Calculated properties

1. Mn₃Ni₂₄Ge₅ (P4/mmm, #123): r2SCAN (remark: the magnetic order is undecided) largest atomic moment 3.55 μB, magnetisation 0.58 T, size of the spin polarisation at Fermi level 45 %, lead of parallel spins over the best other order 0.0 meV per magnetic atom
2. CuMoO₄-III (P1̄, #2): r2SCAN largest atomic moment 0.65 μB, magnetisation 0.00 T, lead of parallel spins over the best other order -22 meV per magnetic atom